Calculated properties

Q: What does hybrid DFT (HSE06) give for a neutral missing Zn atom (next to 4 Hf and 4 Zn) in HfPdZn2 [F-43m, #216] (32-atom host supercell, chemical potentials taken from the elemental phases) (remark: doubtful: it includes the strain energy of another functional's geometry)?
A: The defect formation energy is 0.56 eV.

Task: estimate the DFT (r2SCAN) result for a neutral missing Al atom in Ga5Al2As7 [Imm2, #44] (28-atom host supercell, chemical potentials taken from the elemental phases).
Answer: defect formation energy 4.17 eV

Task: estimate the DFT-PBEsol result for a neutral missing Co atom in Zr2Co2Au [P4/mbm, #127] (30-atom host supercell, chemical potentials taken from the elemental phases).
Answer: defect formation energy 0.47 eV

Q: What does AM05 give for a neutral missing Ag atom in B1 AgBr (supercell of 32 atoms, under bromine-rich conditions)?
A: The defect formation energy is -0.86 eV.

Task: estimate the r²SCAN+SOC result for a neutral missing Y atom in Y2ScGa9 [P4/mmm, #123] (48-atom host supercell, chemical potentials taken from the elemental phases) (remark: doubtful: it includes the strain energy of another functional's geometry).
Answer: defect formation energy 2.96 eV

Task: estimate the vdW-DF-C09 result for a neutral Zr-on-Hf antisite (8-fold site) in Hf2TiZrO8 [I-4] (48-atom cell, from the pure elements) (remark: doubtful: it includes the strain energy of another functional's geometry).
Answer: defect formation energy 0.14 eV

Task: estimate the PET-OMat-S (machine-learned potential) result for a neutral C interstitial in Hf4Cr2CN5 [P-3m1, #164] (48-atom host supercell, chemical potentials taken from the elemental phases).
Answer: defect formation energy 2.36 eV

Q: What does DFT-PBEsol give for a neutral Se vacancy (site 2 of 3) in Hf2SSe3 [P3m1] (24-atom cell, from the pure elements) (remark: doubtful: it includes the strain energy of another functional's geometry)?
A: The defect formation energy is 3.62 eV.

Q: What does DFT-PBEsol give for a neutral Pd interstitial in PdTl2F5 [P4/mmm, #123] (32-atom host supercell, chemical potentials taken from the elemental phases)?
A: The defect formation energy is 1.55 eV.

Task: estimate the vdW-DF2 result for a neutral Li-on-Ta antisite in LiTaCoAl [F-43m, #216] (32-atom host supercell, chemical potentials taken from the elemental phases) (remark: doubtful).
Answer: defect formation energy 1.30 eV

Task: estimate the MACE-MPA-0 (machine-learned potential) result for a neutral missing O atom in Zr4C2NO [R-3m, #166] (32-atom host supercell, chemical potentials taken from the elemental phases).
Answer: defect formation energy 5.30 eV

Task: estimate the mBEEF result for a neutral missing P atom in LiMnPO4 [Cmcm, #63] (28-atom host supercell, chemical potentials taken from the elemental phases) (remark: not the ground state; doubtful: it includes the strain energy of another functional's geometry).
Answer: defect formation energy 8.86 eV

Task: estimate the DFT (r2SCAN) result for a neutral missing Sr atom in SrGaSi [I41md, #109] (30-atom host supercell, chemical potentials taken from the elemental phases).
Answer: defect formation energy 3.19 eV

Task: estimate the DFT-PBEsol result for a neutral missing F atom (site 5 of 6) in BaVSnF6 [P1, #1] (27-atom host supercell, chemical potentials taken from the elemental phases).
Answer: defect formation energy 4.44 eV

Task: estimate the PET-OMat-S (machine-learned potential) result for a neutral missing Zn atom in YZrZn [Cmcm, #63] (36-atom host supercell, chemical potentials taken from the elemental phases).
Answer: defect formation energy 1.33 eV

Task: estimate the DFT-PBEsol result for a neutral Hf-on-Fe antisite in Hf2FeCu [Fm-3m, #225] (32-atom host supercell, chemical potentials taken from the elemental phases).
Answer: defect formation energy 2.24 eV

Task: estimate the DFT-PBEsol result for a neutral Zn interstitial in YCo2Zn [R3m] (32-atom cell, from the pure elements).
Answer: defect formation energy 0.29 eV

Q: What does PET-OMAD-S (machine-learned potential) give for a neutral S interstitial in ordered Mg0.5Hg0.5S [R-3m, #166] (28-atom host supercell, chemical potentials taken from the elemental phases)?
A: The defect formation energy is 1.13 eV.

Task: estimate the rMS-RPBEl result for a neutral F vacancy (3-fold site) in AgNi2GaF8 [Cmmm] (24-atom cell, from the pure elements) (remark: doubtful: it includes the strain energy of another functional's geometry).
Answer: defect formation energy 4.47 eV

Task: estimate the PET-OMAD-S (machine-learned potential) result for a neutral S vacancy (site 2 of 4) in ZrWMo2S8 [P-6m2] (36-atom cell, from the pure elements) (remark: doubtful: it includes the strain energy of another functional's geometry).
Answer: defect formation energy 3.62 eV

Q: What does r²SCAN+rVV10 give for a neutral Pt-on-As antisite (site 3 of 3) in La2MnPt3As4 [P-4m2, #115] (30-atom host supercell, chemical potentials taken from the elemental phases) (remark: not the ground state; doubtful: it includes the strain energy of another functional's geometry)?
A: The defect formation energy is 1.15 eV.

Q: What does hybrid DFT (HSE06) give for a neutral Ag-on-In antisite in YScAgIn [F-43m, #216] (32-atom host supercell, chemical potentials taken from the elemental phases) (remark: doubtful: it includes the strain energy of another functional's geometry)?
A: The defect formation energy is 0.73 eV.

Q: What does DFT (r2SCAN) give for a neutral missing Pd atom in LaPdMnGe2 [I-4m2, #119] (25-atom host supercell, chemical potentials taken from the elemental phases)?
A: The defect formation energy is 2.06 eV.

Q: What does DFT (r2SCAN) give for a neutral missing Ta atom in HfTaAl4 [F-43m, #216] (24-atom host supercell, chemical potentials taken from the elemental phases)?
A: The defect formation energy is 2.73 eV.